Simulation summary

r2SCAN run on Li3PO4 (I4/mmm, tetragonal) finished: conduction-band effective mass = 1.04 m0
PBEsol run on spinel CdAl2O4, +0.8% uniaxial deformation along [001] finished: conduction-band effective mass = 0.30 m0
LDA run on SbSBr (Pnma, orthorhombic) finished: conduction-band effective mass = 0.37 m0
TPSS run on Cd2HgZnS4 (P3m1), -0.8% biaxial strain in the (0001) plane finished: conduction-band effective mass = 0.11 m0
LDA run on CdSnO2 (P4/nmm, tetragonal) finished: conduction-band effective mass = 0.45 m0
PBE run on GaAlP2 (P3m1, trigonal), +2.4% biaxial strain in (11-20), no Poisson relaxation (remark: doubtful) finished: conduction-band effective mass = 0.13 m0
PBE run on Cd4SiS6 (Cc, monoclinic) finished: conduction-band effective mass = 0.19 m0
PBEsol run on maricite NaMnPO4 (Pnma), -1.5% biaxial strain in the (100) plane (remark: not the ground state) finished: conduction-band effective mass = 1.23 m0
r2SCAN run on Pb3WO5BrCl (Cmcm, orthorhombic), (010)-plane biaxial strain: -2% (remark: doubtful) finished: conduction-band effective mass = 1.61 m0
LDA run on PbSnO2, sheet, uniaxially strained in-plane by +2%, normal to a shortest lattice vector (remark: doubtful: the k-points may have missed a band edge, or a crossing of bands) finished: conduction-band effective mass = 0.62 m0
GFN1-xTB (tight binding) run on ZrSi5N8 (R-3m, rhombohedral) (remark: doubtful) finished: conduction-band effective mass = 2.59 m0
r2SCAN run on Ga4InP4As (R3m, rhombohedral) finished: conduction-band effective mass = 0.17 m0
GLLB-SC run on InGaSSe (P3m1, trigonal), (0001)-plane biaxial strain: +3% finished: conduction-band effective mass = 0.12 m0
PBE run on HfZrO4 (P-4m2), at 4 GPa finished: conduction-band effective mass = 0.86 m0
r2SCAN+SOC run on YInF6 (P4/mmm, tetragonal), +1.5% biaxial strain in (110), no Poisson relaxation finished: conduction-band effective mass = 0.59 m0
PBE+D3 run on GeSiO4 (P21/c, monoclinic), +2.25% axial strain along [001] at fixed cross-section finished: conduction-band effective mass = 0.34 m0
WC run on FeMg3S8 (R-3, rhombohedral) (remark: doubtful: the gap is so narrow that the bands may be inverted) finished: conduction-band effective mass = 1.45 m0
LDA run on Zr3Ge3N8 (C2, monoclinic), +1% biaxial strain in (100), no Poisson relaxation finished: conduction-band effective mass = 0.71 m0
PBE run on NaBiPb2O6 (P4mm, tetragonal) finished: conduction-band effective mass = 0.30 m0
PBEsol run on YSc2InN4 (Pmmm, orthorhombic), +3% biaxial strain in (100), no Poisson relaxation finished: conduction-band effective mass = 0.28 m0
r2SCAN run on CdSn2O3 (C2/m, monoclinic), +1.2% uniaxial deformation along [010] finished: conduction-band effective mass = 0.45 m0
revPBE+D3(BJ) run on chalcopyrite ZnSnP2 (I-42d, tetragonal) finished: conduction-band effective mass = 0.09 m0
mBJ run on KLaHf2O6 (Amm2, orthorhombic), under 8 GPa finished: conduction-band effective mass = 4.69 m0
PBE run on LaPb2TaO6 (C2/m, monoclinic), +2.4% biaxial strain in (001), no Poisson relaxation finished: conduction-band effective mass = 0.36 m0
GLLB-SC run on Ga3AlSb4 (Amm2), at 1.5 GPa finished: conduction-band effective mass = 0.04 m0
PBE+D4 run on CaZn5O6 (P31m) finished: conduction-band effective mass = 0.20 m0
PBEsol run on SrCrO4 (I41/amd) finished: conduction-band effective mass = 1.34 m0
PBE+D3 run on GaAl2PAs2 (Cm, monoclinic) (remark: doubtful) finished: conduction-band effective mass = 0.35 m0
GFN1-xTB (tight binding) run on Mo2SSe3, sheet, biaxial strain ε_∥ = -0.75% finished: conduction-band effective mass = 0.60 m0
PBEsol run on Ba3SrTa2O9 (P-3m1, trigonal), (11-20)-plane biaxial strain: -1.6% finished: conduction-band effective mass = 0.68 m0
PBEsol run on LaCuSTe (P21/c, monoclinic), (010)-plane biaxial strain: +1.5% finished: conduction-band effective mass = 0.27 m0
BLYP run on KTaO3 (Pm-3m, cubic) finished: conduction-band effective mass = 0.41 m0 [measured: electron mass 0.8 m_e (perovskite, density-of-states, Seebeck coefficient)]